Computed values

According to DFT (PBEsol), Cu<sub>3</sub>In<sub>2</sub>AlO<sub>6</sub> [C2/m, No. 12] has a Hill shear modulus of 46.72 GPa, an E<sub>Hill</sub> of 126.7 GPa, a ν (Hill average) of 0.356, a speed of sound (longitudinal, polycrystalline) of 5.863 km s⁻¹ and a transverse sound velocity v<sub>t</sub> of the polycrystalline aggregate of 2.775 km s⁻¹.